Calculated properties

At the r2SCAN level, InRuO3 in No. 182 shows a magnetic moment of 0.06 μB/atom.
At the r2SCAN level, Mn4Ir2PtGa in Imm2 shows a magnetic moment of 0.00 μB/atom.
According to r2SCAN+U, Ni2FeSbO6 in No. 33 (remark: the magnetic order is undecided) has a magnetic moment of 0.00 μB/atom.
According to r2SCAN+U, Cu2NiO3 in No. 59 has a magnetic moment of 0.00 μB/atom.
At the r2SCAN level, ZnAl2Si2 in No. 63 shows a magnetic moment of 0.00 μB/atom.
According to PBEsol, TiV4As3 in No. 62 has a magnetic moment of 0.00 μB/atom.
According to r2SCAN, BiPO4 in P31m has a magnetic moment of 0.00 μB/atom.
At the r2SCAN+U level, Zn2NiO3 in No. 164 shows a magnetic moment of 0.00 μB/atom.
According to r2SCAN, orthorhombic LaInO3 in Pnma has a magnetic moment of 0.00 μB/atom.
At the r2SCAN+rVV10 level, ZnBeTe2 in No. 122 shows a magnetic moment of 0.00 μB/atom.
At the r2SCAN level, Ca3TiOS4 in P1 shows a magnetic moment of 0.00 μB/atom.
At the r2SCAN+rVV10 level, CuCoAuSe3 in No. 160 shows a magnetic moment of 0.00 μB/atom.
At the r2SCAN level, NbGe6 in No. 143 shows a magnetic moment of 0.00 μB/atom.
According to r2SCAN+rVV10, LaThC in No. 156 has a magnetic moment of 0.00 μB/atom.
According to PBEsol, CaCO3 (calcium carbonate) in No. 14 has a magnetic moment of 0.00 μB/atom.
At the r2SCAN level, Cr2TeSe in No. 187 shows a magnetic moment of 2.00 μB/atom.